Calculated properties

## tetragonal CeRuPO (P4/nmm, #129), (100) facet, 4.0 Å thick film
PBE results
total magnetic moment per atom: 0.17 μB per atom